Comparing methods with experiment: density

YbH2 (Pnma): calculated: DFT (PBEsol) 9.058 g/cm³; r2SCAN meta-GGA 8.84 g/cm³; DFT (PBE) 8.69 g/cm³ | measured: 8.09 g/cm³ (orthorhombic)
K3Cu(CN)4 (R3c): calculated: r2SCAN+rVV10 2.15 g/cm³; r2SCAN meta-GGA 2.07 g/cm³ | measured: 2.03 g/cm³
C-type Yb2Si2O7: calculated: r2SCAN meta-GGA 6.14 g/cm³ | measured: 6.04 g/cm³ (keiviite-(Yb), thortveitite type, single crystal, calculated from natural mineral's cell, X-ray); 6.15 g/cm³ (keiviite, monoclinic, thortveitite group); 6010 kg/m³, or 6.01 g/cm³ (293 K)
Li2BaSnS4 (I-42m): calculated: r2SCAN+rVV10 3.51 g/cm³; r2SCAN meta-GGA 3.45 g/cm³; DFT (PBE) 3.4 g/cm³ | measured: 3.52 g/cm³ (tetragonal, calculated from X-ray cell)
Na3BP2 (P21/c): calculated: HSE06+D3 1.82 g/cm³; r2SCAN+rVV10 1.75 g/cm³; r2SCAN meta-GGA 1.72 g/cm³ | measured: 1.696 g/cm³ (monoclinic, single crystal, X-ray density)
cryolite-type Na3VF6: calculated: DFT (PBE) 2.96 g/cm³; r2SCAN+U 3.15 g/cm³ | measured: 3.09 g/cm³ (cryolite, powder)
B2 GdAl (Pm-3m): calculated: DFT (PBEsol) 6.656 g/cm³ | measured: 5.937 g/cm³ (cubic, X-ray density)
Li2In2SiSe6 (Cc): calculated: r2SCAN meta-GGA 4.35 g/cm³; r2SCAN+rVV10 4.47 g/cm³ | measured: 4.489 g/cm³ (monoclinic, from X-ray cell)
alpha-CoI2 (P-3m1): calculated: r2SCAN+U 5.19 g/cm³; r2SCAN+U+rVV10 5.53 g/cm³; r2SCAN+rVV10 5.66 g/cm³ | measured: 5.68 g/cm³ (α); 5.6 g/cm³ (hexagonal, 298 K); 5.584 g/cm³ (alpha, 298 K)
TiOBr (Pmmn): calculated: r2SCAN+D3(BJ) 4.463 g/cm³; r2SCAN meta-GGA 4.1 g/cm³; DFT (PBE) 3.8 g/cm³ | measured: 4.24 g/cm³ (orthorhombic, X-ray diffraction); 4.22 g/cm³ (293 K, pycnometry)
hexagonal EuCl3: calculated: r2SCAN meta-GGA 4.25 g/cm³; r2SCAN+rVV10 4.36 g/cm³; DFT (PBEsol) 4.438 g/cm³ | measured: 4.4 g/cm³ (hexagonal); 4.471 g/cm³ (308 K); 4.5 g/cm³ (hexagonal, 298 K)
perovskite PrVO3: calculated: r2SCAN meta-GGA 6.67 g/cm³; r2SCAN+rVV10 6.74 g/cm³; HSE06 hybrid DFT 6.67 g/cm³ | measured: 6.759 g/cm³ (perovskite, from unit-cell volume)
ErBe13 (Fm-3c): calculated: r2SCAN meta-GGA 3.62 g/cm³ | measured: 3.543 g/cm³ (X-ray density)
ZrCoH3 (Cmcm): calculated: r2SCAN meta-GGA 6.37 g/cm³; DFT (PBE) 6.418 g/cm³; DFT (PBEsol) 6.669 g/cm³ | measured: 6.5 g/cm³
K2PdCl4 (P4/mmm): calculated: r2SCAN meta-GGA 2.66 g/cm³; HSEsol 2.7 g/cm³; DFT (PBEsol) 2.714 g/cm³ | measured: 2.67 g/cm³ (flotation); 2.7 g/cm³
KGe (P-43n): calculated: r2SCAN meta-GGA 2.85 g/cm³ | measured: 2.78 g/cm³ (cubic)